First-principles data

ReMoSe4, 2D sheet by WC → E_vac − EF 4.33 eV